r²SCAN+rVV10, from the Fermi surface gives BaMgRh$_2$H$_4$ [P4/mmm, tetragonal] a direction-averaged plasma frequency of 5.57 eV.